Calculated properties

r2SCAN on r2SCAN+rVV10 geometries predicts that a surface Ni atom (bonded to 6 Al and 4 Ni, and to Mo of the adsorbate; 0.3 Å below the adsorbate-free surface's top heavy atom) beside intact adsorbed MoCl5 on bare NiAl(110) (coverage 1.08 per nm²) (remark: may be in another magnetic state) has a Bader charge of Ni (ground state) of -2.05 e, a Bader charge of Ni (with the core hole, counting its charge) of -1.33 e, a local spin moment of Ni (ground state) of -0.14 μB and a local spin moment of Ni (with the core hole) of -0.02 μB. r2SCAN on r2SCAN+rVV10 geometries gives a surface Ni atom (bonded to H and 4 Si; 0.2 Å above the adsorbate-free surface's top heavy atom) beside intact adsorbed SiHMe3 on bare, unpassivated NiSi(010) (space group No. 62, Pnma setting, b shortest) (surface coverage 0.89 nm⁻²) (remark: the thin slab distorts; the surface is metastable, as it has a lower form) a Bader charge of Ni (ground state) of -0.40 e and a Bader charge of Ni (with the core hole, counting its charge) of -0.02 e.